[DFT-r2SCAN] Fe₃Zr₂Ge (space group P6₃/mmc): net magnetization = 0.76 Bohr magnetons per atom